{"compound": "InTe", "system": "two-dimensional crystal, two monolayers stacked with a 180° twist, tellurium above indium", "method": "optB86b-vdW", "VBM depth below vacuum [eV]": 5.2}